## CrSe2, isolated sheet
HSE results
magnetic moment per atom: 0.78 μB/atom

## VSnSe2S2 in Pm, 1 + 1 superlattice
r²SCAN results
magnetic moment per atom: 0.16 μB/atom